First-principles data

Task: estimate the a mean-field microkinetic model on r2SCAN+rVV10//rev-vdW-DF2 (worse than guessing on published processes) result for molybdenum thermal ALD on the Mo(110) surface by alternating Mo(CO)6 and O3 pulses (doses: 10 Pa for 2 s then 100 Pa for 10 s, with 5 s purges) (remark: this model missed its lab check; the model has no sink for the precursor's carbon, so any that stays limits growth; saturation is unsure, as dense layers rebuild the surface; unlimited, CVD-like growth from an endless supply of gas, with solid MoO2 favoured).
Answer: net Mo gain per ALD cycle at a substrate temperature of 200 °C 10 atoms/nm²